Computed values

compound; functional; remark; result
amorphous 68HfO₂-32TiO₂ (mol%); r²SCAN with HSE06's shift; a learned potential made the glass; "calculated band gap energy by the Tauc method 4.284 eV; refractive index n at λ = 633 nm 2.180"
amorphous 60.3HfO₂-28.6SiO₂-5.8Al₂O₃-5.3ZrO₂ (mol%); r²SCAN with HSE06's shift; a learned potential made the glass; "calculated band gap energy by the Tauc method 5.742 eV; refractive index n at λ = 633 nm 1.886"
amorphous Sn₁₄Se₈₆; r²SCAN with HSE06's shift; "a learned potential made the glass; this method failed a lab check: Tauc gap, between like materials"; calculated band gap energy by the Tauc method 1.198 eV
amorphous 58.2TiO₂-21.2La₂O₃-20.6HfO₂ (mol%); r²SCAN with HSE06's shift; a learned potential made the glass; "calculated band gap energy by the Tauc method 4.394 eV; refractive index n at λ = 633 nm 2.184"
amorphous Ge₁₃Sb₁₁Te₇₆; r²SCAN with HSE06's shift; "a learned potential made the glass; this method failed a lab check: Tauc gap, between like materials"; calculated band gap energy by the Tauc method 0.555 eV
amorphous 29.4Al₂O₃-52.9ZrO₂-17.6Ta₂O₅ (mol%); r²SCAN with HSE06's shift; a learned potential made the glass; "calculated band gap energy by the Tauc method 4.949 eV; refractive index n at λ = 633 nm 2.003"
amorphous Ge50Sn10Te23S17; r²SCAN with HSE06's shift; "a learned potential made the glass; this method failed a lab check: Tauc gap, between like materials"; calculated band gap energy by the Tauc method 0.409 eV
amorphous Ge₁₄Sb₉Te₇₇; r²SCAN with HSE06's shift; "a learned potential made the glass; this method failed a lab check: Tauc gap, between like materials"; calculated band gap energy by the Tauc method 0.593 eV
amorphous Ge38Se54S8; r²SCAN with HSE06's shift; "a learned potential made the glass; this method failed a lab check: Tauc gap, between like materials"; calculated band gap energy by the Tauc method 1.446 eV
amorphous Ge₂₁Se₄₂S₃₇; r²SCAN with HSE06's shift; "a learned potential made the glass; this method failed a lab check: Tauc gap, between like materials"; calculated band gap energy by the Tauc method 2.010 eV
amorphous 30.4Ta₂O₅-29.6Ga₂O₃-40TiO₂ (mol%); r²SCAN with HSE06's shift; a learned potential made the glass; "calculated band gap energy by the Tauc method 4.459 eV; refractive index n at λ = 633 nm 2.058"
amorphous Ge25Se70S5; r²SCAN with HSE06's shift; "a learned potential made the glass; this method failed a lab check: Tauc gap, between like materials"; calculated band gap energy by the Tauc method 1.851 eV